TiCu<sub>2</sub>Sb [P4/mmm, No. 123]
functional: HISS
calculated band gap: 0.00 eV